Relaxed structures from a DFT study of an N dangling bond (backed by three Ga) near the interface of HfO2 on GaN(0001)

They can include metastable forms and reference structures, such as a clean host or a free molecule. Learned potentials proposed many of the starting structures, and made any amorphous part.

A reaction's end (Ga75H5Hf36N75O73, charge +1), relaxed in r2SCAN under constraints:
264
Lattice="11.4785 0 0 -0.4415 11.47 0 0.3635 -0.1144 23.3649" pbc="T T T"
N 6.662 0.452 0.048
N 5.729 3.454 0.048
N 8.902 2.645 0.135
N 4.876 6.436 0.129
N 1.814 7.07 0.068
N 10.231 7.92 0.09
N 0.922 10.305 0.095
N 3.473 1.063 0.215
N 0.465 1.653 0.234
N 10.928 4.751 0.18
N 8.003 5.659 0.24
N 6.966 8.67 0.166
N 4.133 9.355 0.248
N 2.592 3.993 0.27
N 9.271 10.974 0.299
Ga 5.277 1.677 0.732
Ga 0.546 8.473 0.692
Ga 8.778 9.124 0.698
Ga 2.723 10.63 0.716
Ga 8.42 0.883 0.801
Ga 7.474 3.816 0.813
Ga 4.364 4.639 0.771
Ga 1.247 5.32 0.755
Ga 5.8 10.101 0.83
Ga 10.666 2.952 0.896
Ga 9.811 6.181 0.862
Ga 6.601 6.916 0.947
Ga 3.506 7.629 0.888
Ga 2.132 2.251 1.005
Ga -0.395 11.412 0.998
N 5.304 1.572 2.701
N 4.418 4.62 2.749
N 1.315 5.362 2.747
N 0.484 8.427 2.696
N 8.848 9.173 2.701
N 2.693 10.714 2.72
N 8.419 0.799 2.753
N 10.632 3.045 2.837
N 7.527 3.852 2.763
N 9.74 6.143 2.791
N 6.638 6.896 2.844
N 3.538 7.648 2.817
N 5.794 10.007 2.782
N 2.207 2.292 2.905
N 11.055 11.447 2.893
Ga 6.648 0.315 3.39
Ga 3.568 1.008 3.405
Ga 8.853 2.57 3.424
Ga 5.744 3.35 3.38
Ga 2.654 4.113 3.407
Ga 11.059 4.847 3.425
Ga 7.982 5.625 3.437
Ga 4.859 6.379 3.437
Ga 1.76 7.137 3.4
Ga 10.195 7.942 3.381
Ga 7.102 8.706 3.406
Ga 4.017 9.453 3.374
Ga 0.949 10.175 3.412
Ga 9.261 10.943 3.413
Ga 0.444 1.772 3.504
N 6.667 0.271 5.339
N 5.773 3.328 5.335
N 10.19 7.916 5.349
N 4.015 9.433 5.339
N 3.575 1.013 5.352
N 0.461 1.784 5.431
N 8.868 2.555 5.379
N 2.675 4.098 5.366
N 11.064 4.849 5.385
N 7.986 5.622 5.382
N 4.887 6.386 5.378
N 1.784 7.139 5.363
N 7.107 8.677 5.359
N 0.927 10.184 5.369
N 9.293 10.951 5.364
Ga 11.508 -0.018 5.998
Ga 8.429 0.762 6
Ga 5.342 1.534 5.96
Ga 2.25 2.297 5.975
Ga 10.628 3.073 6.04
Ga 7.542 3.832 5.988
Ga 4.447 4.6 5.979
Ga 1.35 5.363 6.014
Ga 9.755 6.137 6.014
Ga 6.653 6.902 6.005
Ga 3.553 7.659 5.989
Ga 0.468 8.408 6.015
Ga 8.865 9.174 6.019
Ga 5.777 9.949 5.974
Ga 2.694 10.697 5.989
N 11.523 -0.008 7.949
N 5.365 1.512 7.895
N 2.263 2.29 7.922
N 7.569 3.822 7.94
N 4.469 4.594 7.924
N 5.782 9.928 7.926
N 2.694 10.69 7.94
N 8.452 0.742 7.955
N 10.655 3.068 8.012
N 1.361 5.355 7.979
N 9.759 6.126 7.98
N 6.657 6.897 7.964
N 3.556 7.646 7.952
N 0.466 8.397 7.975
N 8.877 9.17 7.976
Ga 3.6 1.017 8.519
Ga 5.788 3.295 8.506
Ga 2.709 4.07 8.537
Ga 6.673 0.23 8.554
Ga 0.517 1.761 8.581
Ga 8.876 2.524 8.568
Ga 11.079 4.87 8.639
Ga 7.984 5.62 8.576
Ga 4.885 6.379 8.58
Ga 1.801 7.14 8.608
Ga 7.108 8.684 8.618
Ga 4.028 9.424 8.581
Ga 0.921 10.189 8.569
Ga 9.34 10.941 8.624
Ga 10.181 7.903 8.655
N 3.634 1.016 10.445
N 5.805 3.269 10.428
N 6.692 0.209 10.494
N 8.891 2.498 10.548
N 2.751 4.054 10.478
N 7.966 5.609 10.53
N 4.022 9.421 10.541
N 0.922 10.185 10.511
N 0.56 1.759 10.558
N 4.866 6.376 10.55
N 1.789 7.126 10.594
N 10.178 7.894 10.623
N 7.108 8.696 10.572
N 9.378 10.937 10.588
N 11.098 4.87 10.656
Ga 10.682 3.036 11.05
Ga 7.537 3.8 11.012
Ga 2.697 10.722 11.049
Ga 8.437 0.673 11.11
Ga 5.395 1.505 11.107
Ga 2.361 2.279 11.101
Ga 4.521 4.545 11.085
Ga 1.461 5.296 11.146
Ga 6.65 6.919 11.126
Ga 3.55 7.667 11.194
Ga 0.464 8.438 11.16
Ga 5.763 9.952 11.24
Ga 11.573 -0.024 11.25
Ga 9.692 6.13 11.296
Ga 8.863 9.174 11.34
O 2.5 11.006 12.84
O 5.423 1.276 12.908
O 10.651 2.782 12.909
O 7.519 3.685 12.884
O 4.839 4.246 12.902
H 8.807 9.285 12.896
O 8.352 0.591 13.024
O 2.502 2.394 12.99
O 2.079 5.267 12.97
O 6.394 6.943 12.974
O 0.35 0.042 13.139
O 9.267 6.237 13.078
O 3.37 7.864 13.092
O 0.646 8.558 13.054
O 5.653 9.94 13.105
Hf 8.833 2.471 13.795
Hf 0.729 1.892 13.958
Hf 6.479 5.138 14.028
Hf 1.56 6.998 14.001
Hf 4.004 0.743 14.092
Hf 5.093 8.017 14.198
Hf 3.381 4.317 14.286
Hf 1.268 10.153 14.343
Hf 6.937 11.014 14.512
O 4.711 6.02 14.597
O 0.011 5.909 14.75
O 9.034 4.082 14.982
Hf 9.478 6.174 15.013
O 6.789 8.977 14.961
O 1.967 0.776 15.139
O 3.163 10.346 15.101
O 1.509 3.354 15.233
O 4.056 2.498 15.265
O 7.865 1.675 15.42
O 10.539 1.793 15.365
O 5.666 0.288 15.471
O 2.451 5.795 15.565
O 7.471 6.332 15.57
O 1.464 8.235 15.577
O 6.129 4.068 15.678
O -0.085 10.165 15.831
O 8.549 10.652 15.87
O 9.734 7.93 16.216
O 4.274 8.282 16.189
Hf 0.702 4.849 16.43
Hf 6.103 2.167 16.536
Hf 10.647 0.107 16.631
Hf 7.808 8.704 16.638
Hf 2.612 2.099 16.828
Hf 9.377 3.106 16.79
O 9.984 5.244 16.848
Hf 4.248 10.306 16.822
Hf 2.997 7.03 17.153
Hf 0.011 8.539 17.223
O 6.217 9.974 17.188
O 4.633 5.713 17.285
Hf 6.661 5.357 17.395
O 3.627 0.477 17.54
O 7.586 3.386 17.523
O 0.929 1.295 17.645
O 2.287 4.021 17.593
O 0.766 6.512 17.565
O 4.609 2.802 17.772
O 11.177 3.636 17.834
O 6.963 7.349 17.931
O 9.781 1.383 18.012
O 2.039 8.829 18.032
O 6.236 0.851 18.2
O 10.681 10.221 18.198
O 8.222 9.451 18.622
Hf 3.916 4.517 18.852
Hf 10.381 5.509 18.926
O 8.446 5.607 18.898
O 4.322 9.973 18.899
O 3.042 6.39 19.14
O 10.388 7.578 19.078
Hf 11.414 2.082 19.22
O 5.929 4.776 19.242
Hf 6.401 10.467 19.167
Hf 4.557 1.179 19.387
Hf 7.976 7.485 19.732
O 3.285 2.709 19.758
Hf 2.679 9.319 19.863
Hf 9.603 10.4 19.912
O 10.504 3.706 20.131
O 2.146 11.197 20.188
O 8.31 0.063 20.329
O 6.447 8.815 20.384
O 10.863 0.647 20.57
O 5.74 2.488 20.628
O 5.788 0.06 20.679
O 1.321 7.853 20.696
O 1.174 2.125 20.849
O 9.046 8.742 21.016
O 4.091 4.806 21.094
O 1.467 4.88 21.139
O 9.97 6.017 21.096
O 3.92 8.109 21.078
O 11.265 9.905 21.085
Hf 6.215 4.417 21.195
O 6.905 6.438 21.209
O 8.007 3.462 21.314
Hf 2.655 6.462 21.265
Hf 10.858 7.893 21.32
Hf 7.174 1.291 21.442
Hf 1.231 0.212 21.615
Hf 2.604 3.307 21.575
H 3.559 10.974 21.836
Hf 9.85 4.132 21.908
H 3.56 10.232 21.879
Hf 5.716 8.026 22.049
O 3.325 1.255 22.216
H 8.175 5.868 22.647
H 9.707 10.917 22.65

A reaction's end (Ga75H5Hf36N75O73, charge +1), relaxed in r2SCAN:
264
Lattice="11.4785 0 0 -0.4415 11.47 0 0.3635 -0.1144 23.3649" pbc="T T T"
N 6.722 0.385 0.097
N 0.561 1.51 0.139
N 8.925 2.548 0.058
N 5.758 3.306 0.053
N 2.551 3.932 0.077
N 10.976 4.691 0.135
N 4.892 6.343 0.064
N 1.839 7.003 0.093
N 10.239 7.833 0.098
N 0.968 10.196 0.14
N 6.991 8.612 0.195
N 4.162 9.312 0.225
N 8.002 5.599 0.265
N 9.316 10.89 0.347
N 3.647 0.888 0.366
Ga 4.359 4.527 0.693
Ga 0.544 8.375 0.715
Ga 8.807 9.04 0.734
Ga 8.471 0.803 0.817
Ga 10.72 2.865 0.791
Ga 7.529 3.747 0.771
Ga 1.27 5.238 0.773
Ga 9.828 6.073 0.835
Ga 2.773 10.517 0.809
Ga 5.382 1.56 0.878
Ga 2.236 2.161 0.857
Ga 6.62 6.83 0.927
Ga 3.556 7.562 0.873
Ga 5.834 10.051 0.856
Ga -0.355 11.328 1.029
N 7.567 3.779 2.74
N 4.439 4.539 2.692
N 1.355 5.285 2.739
N 0.506 8.35 2.711
N 8.877 9.1 2.728
N 8.462 0.729 2.771
N 5.364 1.502 2.804
N 2.26 2.216 2.796
N 10.674 2.963 2.761
N 9.771 6.064 2.779
N 6.656 6.823 2.832
N 3.573 7.58 2.802
N 5.82 9.942 2.805
N 2.717 10.619 2.781
N -0.382 11.379 2.906
Ga 6.702 0.24 3.44
Ga 3.595 0.941 3.409
Ga 8.899 2.506 3.41
Ga 5.787 3.3 3.387
Ga 2.691 4.021 3.383
Ga 11.085 4.765 3.399
Ga 8.01 5.554 3.422
Ga 4.882 6.296 3.421
Ga 1.795 7.066 3.4
Ga 10.218 7.857 3.391
Ga 7.124 8.63 3.416
Ga 4.054 9.374 3.414
Ga 0.972 10.094 3.446
Ga 9.297 10.876 3.431
Ga 0.501 1.72 3.464
N 5.801 3.284 5.342
N 2.703 4.035 5.346
N 6.698 0.214 5.377
N 3.595 0.963 5.357
N 0.497 1.736 5.4
N 8.9 2.504 5.371
N 11.091 4.789 5.364
N 8.009 5.567 5.373
N 4.906 6.325 5.367
N 1.811 7.083 5.362
N 10.214 7.858 5.357
N 7.129 8.62 5.37
N 4.044 9.375 5.368
N 0.949 10.128 5.393
N 9.322 10.899 5.378
Ga 8.46 0.716 6.018
Ga 5.366 1.488 5.97
Ga 2.275 2.245 5.987
Ga 10.659 3.019 6.034
Ga 7.57 3.78 5.993
Ga 4.47 4.545 5.988
Ga 1.376 5.303 6.005
Ga 9.778 6.077 6.008
Ga 6.674 6.843 6.006
Ga 3.579 7.598 6.003
Ga 0.491 8.35 6.027
Ga 8.89 9.121 6.028
Ga 5.806 9.894 6.005
Ga 2.72 10.648 6.003
Ga 11.093 11.412 6.004
N 5.381 1.478 7.909
N 2.281 2.253 7.933
N 7.583 3.782 7.947
N 4.486 4.554 7.933
N 11.538 -0.033 7.957
N 8.469 0.708 7.97
N 10.674 3.031 8.007
N 1.381 5.315 7.975
N 9.777 6.085 7.974
N 6.673 6.857 7.967
N 3.576 7.607 7.965
N 0.486 8.364 7.986
N 8.894 9.137 7.984
N 5.802 9.895 7.953
N 2.716 10.661 7.951
Ga 3.621 0.985 8.545
Ga 5.803 3.256 8.534
Ga 6.69 0.203 8.581
Ga 0.534 1.734 8.599
Ga 8.894 2.491 8.579
Ga 2.726 4.033 8.553
Ga 11.097 4.833 8.639
Ga 8.002 5.581 8.579
Ga 4.904 6.338 8.595
Ga 1.818 7.102 8.615
Ga 7.127 8.646 8.631
Ga 4.042 9.392 8.594
Ga 0.94 10.165 8.574
Ga 9.355 10.91 8.64
Ga 10.195 7.864 8.654
N 6.703 0.197 10.527
N 3.651 1.001 10.474
N 5.812 3.242 10.463
N 2.763 4.031 10.495
N 7.979 5.584 10.531
N 0.936 10.187 10.514
N 0.57 1.756 10.577
N 8.899 2.481 10.553
N 4.879 6.347 10.566
N 1.798 7.109 10.604
N 10.186 7.874 10.617
N 7.12 8.672 10.583
N 4.029 9.407 10.551
N 9.383 10.923 10.606
N 11.108 4.854 10.655
Ga 7.548 3.779 11.036
Ga 8.45 0.665 11.148
Ga 2.374 2.259 11.134
Ga 10.681 3.026 11.069
Ga 4.529 4.52 11.122
Ga 6.668 6.892 11.137
Ga 0.467 8.44 11.139
Ga 2.709 10.709 11.087
Ga 5.405 1.481 11.175
Ga 1.47 5.275 11.154
Ga 3.566 7.65 11.194
Ga 5.774 9.932 11.248
Ga 11.58 -0.027 11.262
Ga 9.701 6.112 11.299
Ga 8.876 9.153 11.351
O 10.615 2.826 12.928
O 7.513 3.692 12.906
H 8.837 9.253 12.904
O 2.499 11.04 12.87
O 5.407 1.257 12.989
O 2.519 2.393 13.034
O 4.822 4.229 12.951
O 2.079 5.278 12.972
O 6.411 6.927 12.984
O 0.629 8.629 13.022
O 0.334 0.098 13.14
O 8.332 0.628 13.068
O 9.242 6.239 13.074
O 3.384 7.889 13.085
O 5.644 9.935 13.108
Hf 8.819 2.495 13.874
Hf 1.553 7.058 13.919
Hf 0.707 1.952 13.985
Hf 6.467 5.13 14.064
Hf 3.921 0.83 14.169
Hf 5.128 8.05 14.182
Hf 1.223 10.215 14.342
Hf 3.377 4.367 14.35
O 4.711 6.055 14.602
Hf 6.855 11.113 14.552
O 11.452 6 14.697
O 8.952 4.131 15.039
Hf 9.44 6.213 15.007
O 6.768 9.053 14.993
O 1.882 0.828 15.168
O 1.497 3.424 15.228
O 3.082 10.458 15.166
O 10.45 1.86 15.363
O 7.717 1.74 15.461
O 3.997 2.543 15.461
O 2.435 5.924 15.472
O 1.456 8.297 15.519
O 5.577 0.367 15.558
O 7.439 6.354 15.561
O 6.023 4.129 15.755
O 11.305 10.181 15.794
O 8.492 10.762 15.873
O 4.283 8.396 16.138
O 9.687 7.974 16.238
Hf 0.706 4.966 16.349
Hf 6.022 2.255 16.643
Hf 10.677 0.195 16.661
Hf 7.808 8.878 16.652
O 9.992 5.288 16.847
Hf 9.373 3.169 16.878
Hf 4.189 10.39 16.861
Hf 2.497 2.217 17.024
Hf 2.956 7.183 17.043
Hf -0.025 8.613 17.177
O 6.191 10.111 17.232
O 4.65 5.89 17.29
O 2.401 4.326 17.44
Hf 6.692 5.488 17.394
O 0.816 1.218 17.54
O 0.733 6.628 17.531
O 7.542 3.481 17.552
O 11.362 3.628 17.635
O 3.559 0.556 17.655
O 6.909 7.512 17.9
O 2.087 8.986 17.905
O 9.768 1.453 18.023
O 4.423 2.85 18.122
O 10.647 10.227 18.202
O 6.193 0.972 18.31
O 8.217 9.59 18.669
Hf 3.872 4.784 18.776
O 8.425 5.801 18.803
Hf 10.392 5.622 18.857
O 4.359 10.121 18.952
O 3.084 6.766 19.091
O 10.411 7.663 19.127
Hf 11.472 2.236 19.198
O 5.894 4.907 19.236
Hf 6.423 10.61 19.207
O 2.033 2.654 19.417
Hf 4.48 1.155 19.497
O 10.071 3.739 19.662
Hf 7.934 7.594 19.694
Hf 2.809 9.124 19.779
Hf 9.634 10.465 19.955
O 11.355 0.556 20.345
O 8.413 0.199 20.438
O 6.437 8.938 20.415
O 2.324 10.934 20.5
O 5.728 2.565 20.607
O 1.303 5.221 20.744
O 5.807 0.14 20.781
O 1.341 7.992 20.824
O 3.888 4.772 20.925
O 9.04 8.74 21.017
Hf 6.177 4.47 21.146
O 10.039 5.918 21.072
O 3.983 8.066 21.106
O 6.908 6.498 21.161
O 3.428 1.857 21.322
O 11.643 2.84 21.31
O 7.969 3.521 21.317
Hf 10.831 7.807 21.309
O 11.126 9.868 21.314
Hf 2.045 3.469 21.358
Hf 2.666 6.53 21.351
Hf 7.186 1.407 21.54
Hf 1.294 -0.096 21.715
Hf 9.981 3.956 21.694
H 4.18 2.215 21.819
Hf 5.79 8.048 22.052
H 8.272 5.73 22.64
H 4.048 0.712 22.717
H 9.751 10.785 22.699

A reaction's end (Ga75H5Hf36N75O73, charge +1), relaxed in r2SCAN:
264
Lattice="11.4785 0 0 -0.4415 11.47 0 0.3635 -0.1144 23.3649" pbc="T T T"
N 6.752 0.418 0.109
N 8.928 2.593 0.06
N 5.771 3.371 0.085
N 2.579 3.971 0.135
N 4.919 6.368 0.062
N 1.859 7.038 0.129
N 10.269 7.872 0.091
N 1.015 10.255 0.108
N 0.595 1.598 0.153
N 10.982 4.718 0.158
N 7.021 8.642 0.195
N 4.19 9.349 0.204
N 8.024 5.632 0.257
N 9.35 10.933 0.329
N 3.676 0.969 0.353
Ga 4.371 4.566 0.737
Ga 0.574 8.432 0.703
Ga 8.839 9.081 0.723
Ga 8.508 0.84 0.82
Ga 10.731 2.909 0.808
Ga 7.54 3.786 0.791
Ga 1.273 5.274 0.799
Ga 9.851 6.111 0.833
Ga 2.812 10.585 0.775
Ga 5.401 1.616 0.884
Ga 2.262 2.203 0.909
Ga 6.645 6.864 0.93
Ga 3.578 7.601 0.874
Ga 5.862 10.075 0.859
Ga -0.315 11.387 0.984
N 4.454 4.577 2.723
N 0.526 8.393 2.703
N 8.896 9.135 2.72
N 8.482 0.762 2.769
N 5.388 1.536 2.807
N 2.28 2.252 2.835
N 10.684 2.997 2.777
N 7.583 3.814 2.752
N 1.367 5.319 2.76
N 9.786 6.102 2.78
N 6.675 6.855 2.833
N 3.596 7.617 2.801
N 5.84 9.973 2.802
N 2.745 10.662 2.759
N -0.36 11.418 2.876
Ga 6.723 0.27 3.44
Ga 3.618 0.973 3.418
Ga 8.913 2.537 3.421
Ga 5.804 3.334 3.401
Ga 2.704 4.06 3.406
Ga 11.094 4.799 3.408
Ga 8.028 5.59 3.429
Ga 4.901 6.335 3.432
Ga 1.811 7.105 3.397
Ga 10.238 7.895 3.385
Ga 7.147 8.662 3.413
Ga 4.07 9.412 3.409
Ga 0.994 10.138 3.427
Ga 9.325 10.909 3.418
Ga 0.513 1.748 3.468
N 6.711 0.236 5.377
N 3.612 0.987 5.363
N 0.507 1.761 5.404
N 8.908 2.527 5.378
N 5.813 3.307 5.352
N 2.715 4.062 5.364
N 11.1 4.814 5.371
N 8.019 5.591 5.378
N 4.92 6.352 5.375
N 1.824 7.111 5.359
N 10.226 7.884 5.353
N 7.141 8.645 5.367
N 4.057 9.401 5.364
N 0.964 10.158 5.379
N 9.336 10.924 5.369
Ga 8.473 0.736 6.018
Ga 5.381 1.51 5.977
Ga 2.286 2.267 5.988
Ga 10.668 3.042 6.036
Ga 7.581 3.804 6.001
Ga 4.483 4.571 5.996
Ga 1.384 5.33 6.006
Ga 9.788 6.103 6.008
Ga 6.687 6.869 6.011
Ga 3.591 7.624 6.002
Ga 0.504 8.38 6.017
Ga 8.901 9.146 6.023
Ga 5.819 9.916 6.006
Ga 2.733 10.672 6.002
Ga 11.104 11.435 6
N 5.39 1.492 7.915
N 2.287 2.266 7.934
N 4.495 4.568 7.94
N 2.725 10.678 7.949
N 11.542 -0.017 7.952
N 8.473 0.722 7.971
N 10.676 3.045 8.007
N 7.588 3.796 7.952
N 1.385 5.331 7.974
N 9.779 6.101 7.972
N 6.68 6.872 7.971
N 3.585 7.622 7.964
N 0.492 8.382 7.975
N 8.896 9.153 7.98
N 5.81 9.907 7.955
Ga 3.628 1.001 8.55
Ga 5.811 3.268 8.543
Ga 2.732 4.047 8.548
Ga 6.695 0.214 8.587
Ga 0.538 1.75 8.597
Ga 8.897 2.504 8.584
Ga 11.098 4.846 8.634
Ga 8.006 5.593 8.585
Ga 4.911 6.352 8.601
Ga 1.823 7.118 8.605
Ga 10.199 7.88 8.642
Ga 7.132 8.656 8.639
Ga 4.048 9.405 8.595
Ga 0.947 10.183 8.562
Ga 9.359 10.924 8.637
N 6.702 0.197 10.534
N 3.654 1.012 10.48
N 5.815 3.243 10.473
N 2.763 4.038 10.487
N 7.979 5.585 10.535
N 0.939 10.2 10.497
N 0.567 1.765 10.574
N 8.896 2.483 10.558
N 11.102 4.857 10.647
N 4.881 6.35 10.572
N 1.797 7.116 10.59
N 10.184 7.881 10.602
N 7.119 8.667 10.595
N 4.027 9.411 10.552
N 9.381 10.927 10.602
Ga 2.37 2.269 11.132
Ga 10.675 3.031 11.073
Ga 7.55 3.784 11.051
Ga 4.526 4.521 11.122
Ga 1.462 5.279 11.129
Ga 0.466 8.45 11.106
Ga 2.709 10.718 11.082
Ga 11.579 -0.021 11.245
Ga 8.449 0.666 11.153
Ga 5.407 1.482 11.192
Ga 6.67 6.884 11.159
Ga 3.563 7.652 11.19
Ga 9.703 6.12 11.288
Ga 5.771 9.93 11.253
Ga 8.88 9.156 11.351
O 10.595 2.815 12.931
O 7.498 3.674 12.922
O 2.031 5.271 12.949
H 8.85 9.251 12.903
O 2.489 11.047 12.864
O 5.417 1.219 13.008
O 2.492 2.409 13.031
O 4.786 4.188 12.95
O 6.402 6.866 13.007
O 0.617 8.643 12.979
O 0.321 0.094 13.123
O 8.323 0.61 13.074
O 9.247 6.248 13.061
O 3.377 7.858 13.083
O 5.628 9.907 13.112
Hf 8.803 2.47 13.887
Hf 1.514 7.06 13.885
Hf 0.688 1.936 13.974
Hf 6.411 5.063 14.113
Hf 3.93 0.787 14.191
Hf 5.127 8.011 14.176
Hf 3.311 4.34 14.32
Hf 1.198 10.207 14.313
O 4.674 5.992 14.62
Hf 6.822 11.106 14.558
O 11.41 6.005 14.691
O 8.951 4.11 15.049
Hf 9.389 6.199 14.992
O 6.762 9.045 14.997
O 3.064 10.404 15.149
O 1.889 0.826 15.163
O 1.45 3.417 15.216
O 10.435 1.843 15.369
O 3.985 2.516 15.438
O 2.388 5.938 15.412
O 7.683 1.716 15.467
O 1.365 8.319 15.462
O 5.549 0.317 15.6
O 7.398 6.3 15.581
O 6.013 4.076 15.821
O 11.271 10.212 15.755
O 8.466 10.774 15.909
O 4.304 8.287 16.103
O 9.667 7.982 16.212
Hf 0.674 4.985 16.327
Hf 10.672 0.204 16.684
Hf 6.009 2.194 16.706
Hf 7.782 8.896 16.669
Hf 9.361 3.163 16.892
O 9.946 5.32 16.854
Hf 4.106 10.255 16.877
Hf 2.51 2.208 16.967
Hf 3.015 7.027 17.053
Hf -0.054 8.59 17.077
O 2.44 4.36 17.317
O 6.139 10.068 17.264
Hf 6.675 5.444 17.449
O 4.659 5.809 17.383
O 0.751 6.649 17.508
O 3.496 0.459 17.649
O 0.828 1.27 17.557
O 7.542 3.44 17.59
O 11.326 3.675 17.638
O 2.33 8.928 17.793
O 6.932 7.496 17.915
O 9.777 1.46 18.044
O 4.325 2.723 18.138
O 10.7 10.201 18.179
O 6.169 0.987 18.415
O 8.241 9.624 18.665
Hf 3.788 4.609 18.854
Hf 10.334 5.609 18.861
O 8.372 5.766 18.853
O 4.374 10.161 19.008
O 3.041 6.651 19.131
O 10.346 7.64 19.116
Hf 11.505 2.317 19.21
Hf 6.444 10.63 19.208
O 5.844 4.754 19.295
O 1.983 3.013 19.41
Hf 4.299 0.866 19.548
O 10.027 3.737 19.673
Hf 7.978 7.622 19.693
Hf 2.861 8.941 19.734
Hf 9.711 10.493 19.947
O 11.466 0.577 20.285
O 6.468 8.943 20.411
O 2.338 10.754 20.353
O 8.447 0.203 20.484
O 5.814 0.104 20.835
O 5.422 2.509 20.833
O 1.368 7.947 20.808
O 3.872 4.713 20.995
O 1.256 5.197 20.968
O 9.071 8.784 21.019
O 10.004 5.933 21.082
O 4.031 7.977 21.099
O 2.974 1.543 21.24
Hf 6.16 4.567 21.221
O 6.914 6.501 21.159
O 11.571 2.831 21.331
O 7.864 3.453 21.269
Hf 10.856 7.832 21.304
O 11.201 9.882 21.255
Hf 2.663 6.45 21.417
H 4.735 2.418 21.514
Hf 2.013 3.371 21.496
Hf 1.441 -0.023 21.636
Hf 7.196 1.344 21.576
Hf 9.942 3.959 21.699
Hf 5.804 8.083 22.055
H 8.308 5.781 22.635
H 3.988 0.92 22.7
H 9.791 10.828 22.68
